| formula | space group | method | V/N [Å³ per atom] |
|---|---|---|---|
| FeP2 | I4/mcm | LDA | 11.4 |
| CsRbGe₂F₆ | #6 | HSE06 | 22.6 |